Computed values

Task: estimate the SCAN+rVV10 result for the (110) face of NiCuAl2 (space group P4/mmm) (6.1 Å thick film) (remark: doubtful).
Answer: work function 4.83 eV

Q: What does LDA give for the Te_Hg^× defect in HgTeSe2 (space group C2/m) (36-atom cell, μi = μi(pure element)) (remark: doubtful: it includes the strain energy of another functional's geometry)?
A: The formation energy is 0.85 eV.

Q: What does r²SCAN give for ScAu8Ag2 (space group C2/m)?
A: The density of states within about 0.4 eV of the Fermi level is 0.272 states/eV per atom.

Q: What does HSE06 give for MgCd3Te4 (space group Amm2)?
A: The calculated widest gap near the Fermi level is 1.856 eV and the calculated gap between filled and empty levels is 1.856 eV.

Q: What does HSE06 give for the Gd_Y defect in YTaN2 (space group P6_3/mmc) (1 out of 8)?
A: The density of states within about 0.4 eV of the Fermi level is 0.027 states/eV per atom, the spin polarisation near the Fermi level is 8.50 %, the net spin moment of the cell is 7.021 μB and the largest spin moment on one atom is 6.941 μB.

Q: What does HISS+SOC give for a (110) surface slab of Sr2CaMg3 (thickness ≈ 9 Å, indices referred to the ordered cell, Ba substituted for the outermost Ca)?
A: The calculated band gap is 0.00 eV.

Task: estimate the r²SCAN result for the Ti_Pt defect in Pt2B (space group P6_3/mmc) (1 out of 16).
Answer: substitution energy -1.44 eV

Q: What does PBEsol give for the (11-20) face of CaYRh4Sn2 (space group P-6m2) (6.7 Å thick film)?
A: The surface energy is 1.39 J/m2.